DFT (r2SCAN) predicts that MnNi2Ga3 in P-3m1 has a maximum local moment m_max of 3.48 Bohr magnetons, a saturation magnetisation μ_0M_s of 0.00 T, a magnitude of the spin polarisation of the Fermi-level density of states of 0.00 % and a magnetic energy difference ΔE = E_other − EFM (lowest-energy other order) of -16 meV per magnetic atom.

r2SCAN+U gives CsNiO2 in Cmce a maximum local moment m_max of 1.78 Bohr magnetons, a saturation magnetisation μ_0M_s of 0.00 T and a magnetic energy difference ΔE = E_other − EFM (lowest-energy other order) of -139 meV per magnetic atom.

hybrid DFT (HSE06) predicts that BaBiPdNbO6 in R3 has a maximum local moment m_max of 1.34 Bohr magnetons, a saturation magnetisation μ_0M_s of 0.00 T and a magnetic energy difference ΔE = E_other − EFM (lowest-energy other order) of -25 meV per magnetic atom.

DFT (r2SCAN) predicts that Fe2Al2Si3 in P-1 (remark: the magnetic order is undecided) has a maximum local moment m_max of 0.82 Bohr magnetons, a saturation magnetisation μ_0M_s of 0.00 T, a magnitude of the spin polarisation of the Fermi-level density of states of 0.00 % and a magnetic energy difference ΔE = E_other − EFM (lowest-energy other order) of -2 meV per magnetic atom.

DFT (r2SCAN) gives YCoGe in P4/nmm a maximum local moment m_max of 1.40 Bohr magnetons, a saturation magnetisation μ_0M_s of 0.00 T, a magnitude of the spin polarisation of the Fermi-level density of states of 0.00 % and a magnetic energy difference ΔE = E_other − EFM (lowest-energy other order) of -39 meV per magnetic atom.

DFT (r2SCAN) predicts that Y3B2 in Cmmm (remark: the magnetic order is undecided) has a maximum local moment m_max of 0.11 Bohr magnetons, a saturation magnetisation μ_0M_s of 0.08 T, a magnitude of the spin polarisation of the Fermi-level density of states of 4 % and a magnetic energy difference ΔE = E_other − EFM (lowest-energy other order) of 2 meV per magnetic atom.

DFT (r2SCAN) predicts that Hf6V2Ge in P63/mmc has a maximum local moment m_max of 2.25 Bohr magnetons, a saturation magnetisation μ_0M_s of 0.00 T, a magnitude of the spin polarisation of the Fermi-level density of states of 0.00 % and a magnetic energy difference ΔE = E_other − EFM (lowest-energy other order) of -76 meV per magnetic atom.

r2SCAN+rVV10 gives MgNiFeSnSe4 in Pma2 (remark: the magnetic order is undecided) a maximum local moment m_max of 3.11 Bohr magnetons, a saturation magnetisation μ_0M_s of 0.03 T, a magnitude of the spin polarisation of the Fermi-level density of states of 62 % and a magnetic energy difference ΔE = E_other − EFM (lowest-energy other order) of -44 meV per magnetic atom.

DFT (PBEsol) predicts that Sr7LaGe2V6O24 in R-3m (remark: the magnetic order is undecided) has a maximum local moment m_max of 0.67 Bohr magnetons, a saturation magnetisation μ_0M_s of 0.00 T, a magnitude of the spin polarisation of the Fermi-level density of states of 0.00 % and a magnetic energy difference ΔE = E_other − EFM (lowest-energy other order) of -3 meV per magnetic atom.

DFT (r2SCAN) gives KCu2Cl4F in P-1 (remark: the magnetic order is undecided) a maximum local moment m_max of 0.86 Bohr magnetons, a saturation magnetisation μ_0M_s of 0.00 T, a magnitude of the spin polarisation of the Fermi-level density of states of 0.00 % and a magnetic energy difference ΔE = E_other − EFM (lowest-energy other order) of -3 meV per magnetic atom.

r2SCAN+U predicts that manganous ferrite in Imma has a maximum local moment m_max of 4.09 Bohr magnetons, a saturation magnetisation μ_0M_s of 0.76 T and a magnetic energy difference ΔE = E_other − EFM (lowest-energy other order) of -282 meV per magnetic atom. In experiments on MnFe2O4 (Fd-3m), the saturation magnetisation is 0.51 T (298 K). In experiments on MnFe2O4 (spinel, Fd-3m), the ordered moment is 4.6 μB (for Mn, 4.2 K, tetrahedral A-site average, about 81% Mn, rest Fe, neutron diffraction).

r2SCAN+rVV10 predicts that RuV2O7 in Fmmm has a maximum local moment m_max of 0.54 Bohr magnetons, a saturation magnetisation μ_0M_s of 0.00 T and a magnetic energy difference ΔE = E_other − EFM (lowest-energy other order) of -65 meV per magnetic atom.